In2AlSb3 in I-4m2 | PET-OMat-S (machine-learned potential) | formation energy: -0.11 eV/atom
AsP in C2 | SevenNet-l3i5 (machine-learned potential) (remark: doubtful: it includes the strain energy of another functional's geometry) | formation energy: 0.07 eV/atom
Ni2B (dinickel boride) in #140 | vdW-DF-cx (remark: doubtful: it includes the strain energy of another functional's geometry) | formation energy: -0.33 eV/atom; vs measured: formation enthalpy -63.8 kJ/mol (tetragonal, 298 K)
TiSnS2Se2 in P3m1 | LDA | formation energy: -0.86 eV/atom
MnP-type molybdenum monoarsenide | PET-OMat-S (machine-learned potential) | formation energy: -0.24 eV/atom
InTe (indium monotelluride) in #194, two-dimensional crystal, 1 layer | PET-OMat-S+D3(BJ) (machine-learned potential) | formation energy: -0.21 eV/atom
HfVSe4 in #10 | PBE+D3(BJ) | formation energy: -0.96 eV/atom
Ge2BiSbTe5 in #8 | PET-MAD-S 1.6 (machine-learned potential) | formation energy: -0.08 eV/atom
Cs2PbGeCl6 in #225 | GGA-PBE | formation energy: -1.48 eV/atom
Ga3Al2P3As2 in #8 | PET-MAD-S 1.6 (machine-learned potential) | formation energy: -0.56 eV/atom
Co2NiCu in #139 | GGA-PBE (remark: doubtful: it includes the strain energy of another functional's geometry) | formation energy: 0.12 eV/atom
In3GaPSb2As in #25 | PET-OMAD-S (machine-learned potential) | formation energy: -0.12 eV/atom
MoReS4 in #8 | LDA (remark: doubtful: it includes the strain energy of another functional's geometry) | formation energy: -0.79 eV/atom
TiMoN2 in P-6m2 | GGA-PBEsol | formation energy: -1.24 eV/atom
W3MoSe3S3Te2 in #6 | PW91 (remark: doubtful: it includes the strain energy of another functional's geometry) | formation energy: -0.54 eV/atom
LiAgF4 in P21/c | SevenNet-l3i5 (machine-learned potential) | formation energy: -1.71 eV/atom
Sn2SiGeO8 in P1 | MACE-MPA-0+D3(BJ) (machine-learned potential) | formation energy: -1.98 eV/atom
Ir2PdNiSi3Ge in #6 | GGA-PBEsol | formation energy: -0.59 eV/atom
gamma-GaSe in R3m | PET-OMat-S (machine-learned potential) (remark: doubtful: it includes the strain energy of another functional's geometry) | formation energy: -0.58 eV/atom; vs measured: GaSe (phase not stated): formation enthalpy -38 kcal/mol (298 K)
Pb3Si2C3 in #156 | PET-MAD-S 1.6 (machine-learned potential) (remark: doubtful: it includes the strain energy of another functional's geometry) | formation energy: 0.56 eV/atom
TiPtSTe3 in #6, two-dimensional crystal, 1 layer | r²SCAN+rVV10 (remark: doubtful: it includes the strain energy of another functional's geometry) | formation energy: -0.64 eV/atom
ordered Hf0.5Ti0.5Ge in #38 | LDA (remark: doubtful: it includes the strain energy of another functional's geometry) | formation energy: -0.54 eV/atom
HfZrP2Cl2 in #6 | LDA (remark: doubtful: it includes the strain energy of another functional's geometry) | formation energy: -1.22 eV/atom
CaMgRh4O8 in #216 | MACE-MPA-0 (machine-learned potential) | formation energy: -1.44 eV/atom